* α-cristobalite SiO2(101) with 4.9 single silanols per nm², C atom (bonded to 3 H and C; one of 9 alike) of intact adsorbed Ga(tBu)3, coverage 0.61 per nm²: r²SCAN ΔSCF on r²SCAN+rVV10 geometries (remark: not checked against measurements) core-level C 1s binding-energy shift (relative to C bonded to 3 H and C in gaseous Ga(tBu)3, a mean over 9 such atoms) -0.66 eV, initial-state part of the C 1s shift (relative to C bonded to 3 H and C in gaseous Ga(tBu)3, a mean over 9 such atoms) -0.09 eV, final-state (screening) part of the C 1s shift (relative to C bonded to 3 H and C in gaseous Ga(tBu)3, a mean over 9 such atoms) -0.57 eV
* clean Ru(0001), C atom (bonded to H, 2 C and Pt) of intact adsorbed Pt(MeCp)Me3, surface coverage 0.99 nm⁻²: PBEsol ΔSCF on r²SCAN+rVV10 geometries (remark: not checked against measurements; partly dissociated, with a bond stretched by over 18%; at best metastable, as a reacted form is lower) core-level C 1s binding-energy shift (relative to C bonded to H, 2 C and Pt in gaseous Pt(MeCp)Me3, 1.41, 1.43 and 2.33 Å from its heavy neighbours, after adding the adsorbate-free surface's work function) -1.21 eV
* Mo(110), with half a layer of O in threefold hollows (2×1), C atom (in C2H6N; bonded to 3 H and N; one of 2 alike) of reacted Hf(NMe2)4 (split into C6H18HfN3 (on Mo and O) and C2H6N (on Mo)), coverage 0.89 per nm²: PBEsol ΔSCF on r²SCAN+rVV10 geometries (remark: not checked against measurements; other products may be lower) core-level C 1s binding-energy shift (relative to C bonded to 3 H and N in gaseous Hf(NMe2)4, a mean over 8 such atoms, after adding the adsorbate-free surface's work function) -0.57 eV
* amorphous InGaZnO4 surface at a coverage of 6.9 OH per nm², C atom (bonded to 3 H and C; one of 6 alike) of intact adsorbed SiH2(NHtBu)2, surface coverage 0.43 nm⁻²: HSE06 ΔSCF on r²SCAN+rVV10 geometries (remark: not checked against measurements; one small patch, and a learned potential made the glass; the surface is metastable, as it has a lower form; a bond of the surface opens) core-level C 1s binding-energy shift (relative to C bonded to 3 H and C in gaseous SiH2(NHtBu)2) -0.48 eV
* SiO2/4H-SiC stack with (0001) and (000-1) interfaces (model 4), C atom (bonded to 1 C at 1.52 Å and 3 Si at 1.95 Å; 1.5 Å from the defect's centre; 1.3 Å into the 4H-SiC from the interface at the Si face (0001) of 4H-SiC) at a regular C-C bond with added NH (charge +1; spin moment 1 μB; 0.1 Å into the 4H-SiC from the interface at the Si face (0001) of 4H-SiC) in a stack: r²SCAN ΔSCF on HSE06 geometries (remark: atoms' shifts narrowly missed their lab check; one small model of the interface; the mean of any spin-split line; a bond of the stack has broken; the named bond stays whole, and another breaks) core-level C 1s binding-energy shift (relative to the same atom without the defect) 1.00 eV
* (0001)-oriented α-Al2O3 with its surface hydroxylated to 15.3 bridging OH per nm², C atom (in C6H14O3V; bonded to 3 H and C; one of 4 alike) of the adsorbed product of the step O-H* + VO(OiPr)3 → O-VO(OiPr)2* + iPrOH, surface coverage 0.73 nm⁻²: HSE06 ΔSCF on r²SCAN+rVV10 geometries (remark: not checked against measurements; the product may have lower forms) core-level C 1s binding-energy shift (relative to C bonded to 3 H and C in gaseous VO(OiPr)3) -0.60 eV
* TiN(111), with a full layer of NH in the places of the next N, C atom (in C2H5Zn; bonded to 2 H, C and Zn) of the adsorbed product of the step N-H* + ZnEt2 → N-ZnEt* + C2H6, coverage 1.08 per nm²: PBEsol ΔSCF on r²SCAN+rVV10 geometries (remark: not checked against measurements; an idealized termination; the product may have lower forms; the hole is probably overscreened in this small cell) core-level C 1s binding-energy shift (relative to C bonded to 2 H, C and Zn in gaseous ZnEt2, after adding the adsorbate-free surface's work function) -2.33 eV
* (0001) surface of β-Si3N4 with NH2 and NH coverages of 6.0 and 6.0 nm⁻², C atom (in C9H24N3Zr; bonded to 3 H and C; one of 3 alike) of the adsorbed product of the step N-H* + Zr(NEtMe)4 → N-Zr(NEtMe)3* + HNEtMe, surface coverage 0.67 nm⁻²: HSE06 ΔSCF on r²SCAN+rVV10 geometries (remark: not checked against measurements; the product may have lower forms) core-level C 1s binding-energy shift (relative to C bonded to 3 H and C in gaseous Zr(NEtMe)4) -1.23 eV